Simulation summary

crystal & case & method & remark & quadrupole coupling C_Q of ¹⁷O [MHz] & field-gradient asymmetry η \\
\hline
amorphous InGaZnO4 of low density (4.75 g/cm³) & O atom (bonded to 2 In and 1 Ga; 2.91 Å from the defect) at interstitial H (charge +1; as a hydroxyl; nearest metals In at 2.6 Å, In at 2.6 Å, Ga at 2.8 Å, Zn at 3.4 Å and In at 3.5 Å) & r2SCAN meta-GGA & such values missed their lab check; a learned potential made the glass & 5.16 & 0.16 \\